[EV93] alpha-Zn3P2 (P42/nmc): theoretical smallest direct gap = 0.609 eV [measured: band gap 1.5 eV]
[DFT-HSE06] Tl3Na6SbAs2O12 (I222): theoretical smallest direct gap = 3.962 eV
[DFT-HSE06] K2AcBiS4 (P2/m, No. 10), in the K2AcBiSe4 lattice: theoretical smallest direct gap = 2.680 eV
[GW (G0W0 from r²SCAN)] Mg2SnSiN4 (I-4), -4.5% biaxial strain in the (001) plane, other dimensions held: theoretical smallest direct gap = 4.597 eV